Calculated properties

formula & symmetry & case & functional & remark & result \\
\hline
ZnSr$_{2}$NAs & P2$_{1}$/m & lattice fixed to that of Ba$_{2}$ZnNAs & DD-RSH-CAM & - & theoretical smallest direct gap 1.145 eV \\
ZnAu$_{2}$GeTe$_{4}$ & I$\bar{4}$2m & - & HSE06 & - & density of states within about 0.2 eV of the Fermi level 0.025 states/eV per atom \\
Al2Se2S & Cm & on the lattice of Ga2Se2S & RS-DDH & - & theoretical band gap 3.30 eV \\
NaPSSe$_{2}$ & Immm & - & r2SCAN+SOC & - & volume 27.5 Å³/atom \\
Ta$_{2}$ZrSiC$_{2}$ & P6$_{3}$mc & - & r2SCAN & - & density of states within about 0.4 eV of the Fermi level 0.340 states/eV per atom \\
Zn$_{2}$SrSi$_{2}$N & Fmmm & - & r2SCAN & - & volume 17.1 Å³/atom \\
InSrBa & F$\bar{4}$3m & - & HSE06 & - & volume 48.2 Å³/atom \\
Sn$_{2}$Pb$_{3}$MgSe$_{6}$ & P3m1 & - & PBEsol & - & volume 26.4 Å³/atom \\
Mg$_{3}$AuPt$_{2}$ & P4/mmm & under an applied pressure of 3 GPa & CHGNet 0.3.0 (machine-learned potential) & doubtful: it relaxed to a cell whose proportions differ from the given one's by over 8% & lowest optical phonon at the zone centre (negative if imaginary) 40.22 cm⁻¹ \\
TlCaSbBr$_{2}$Cl$_{4}$ & C2 & +3% strain applied along the [001] axis & r2SCAN & - & volume 34.6 Å³/atom \\
TiCsO$_{6}$I & P312 & - & PBEsol+DMFT & - & theoretical band gap 3.30 eV \\
Zn$_{3}$Ni$_{3}$Si & R$\bar{3}$m & - & PET-OMat-S (machine-learned potential) & - & volume 13.0 Å³/atom \\
ReK$_{2}$RbO$_{4}$ & I$\bar{4}$ & -1.6% isotropic strain within the (001) plane & LC-ωPBE & - & volume 19.5 Å³/atom \\
InAsO$_{4}$ (indium orthoarsenate) & I4$_{1}$/a & - & HSE06 & - & density 6.453 g/cm³; mean distance to the nearest neighbour 1.778 Å; lattice constant a 4.816 Å; lattice constant c 11.26 Å; mean distance from the In site to its 8 nearest neighbours 2.297 Å \\
1T-HfSe2 & P-3m1 & -2.4% uniaxial strain along [11-20], other dimensions held & r2SCAN+D3(BJ) & - & lowest optical phonon at the zone centre (negative if imaginary) 105.3 cm⁻¹ \\
TiRhCoZn & F-43m & at 20 GPa & HSE06 & - & volume 11.9 Å³/atom \\